Simulation summary

orthorhombic WMo3S8 (space group Pmm2), (010) plane strained biaxially by +3% | r²SCAN+rVV10 | calculated band gap: 0.46 eV
tetragonal SbTe4 (space group P4/mcc) | GGA-PBEsol | lattice constant a: 6.340 Å | lattice constant c: 7.659 Å | density: 6.821 g/cm³ | mean distance to the nearest neighbour: 2.970 Å | shortest distance from Sb to its first shell of neighbours: 3.204 Å | longest distance from Sb to its first shell of neighbours: 3.204 Å
orthorhombic Ti2N2O (space group Cmc21), (100) plane strained biaxially by -1% | rSCAN | calculated smallest direct gap: 2.463 eV
tetragonal YInGaN3 (space group I4mm) | SevenNet-l3i5 (machine-learned potential) | formation energy: -0.41 eV/atom